Substitutional sulfur on the carbon site complexed with substitutional titanium on the silicon site in 4H-SiC (4H polytype, charge 0, spin 1, on the quasi-cubic site of C and the quasi-cubic site of Si, about C3v symmetry, nucleus: C with 3 Si at 1.81 to 1.83 Å and 1 Ti at 2.06 Å, 2.06 Å from the atom with the most spin, mean of 3 alike) was studied in HSE06 hybrid DFT, where its ¹³C hyperfine tensor eigenvalue with the smallest absolute value equals -4.11 MHz, its A(¹³C) principal value (second largest in magnitude) equals -7.13 MHz, its ¹³C hyperfine tensor eigenvalue with the largest absolute value equals -9.00 MHz and its core contribution to A$_{iso}$(¹³C) equals -0.09 MHz.